Calculated properties

We ran r2SCAN+rVV10 on Ga₃AsS₃ in #8 and found that its B_0 is 50 GPa. We ran r2SCAN+rVV10 on GaAl31Sb38 in R3 and found that its B_0 is 50 GPa.